Simulation summary

gold copper oxide Au$_{3}$Cu$_{5}$O$_{4}$ (space group C2) by SevenNet-l3i5 (machine-learned potential) → atomic volume 14.5 Å³/atom
baddeleyite-type TiO$_{2}$, (010) in-plane biaxial strain of -1.5% by PET-OMat-S (machine-learned potential) → elastic strain energy 3.490 meV per atom, mean in-plane normal stress in the tension-positive convention -3.835 GPa
B2 ZnAu by PBEsol → density of states within about 0.2 eV of the Fermi energy 0.233 states/eV per atom, Fermi velocity averaged over the Fermi surface 15.21 10⁵ m/s
cadmium bromide CdBr$_{2}$, 2D slab by PBEsol → average nearest-neighbor distance ⟨d$_{NN}$⟩ 2.767 Å, vertical distance between the top and bottom atoms 3.114 Å, lattice constant a 3.962 Å, average of the 3 shortest interatomic distances from the Br site 2.767 Å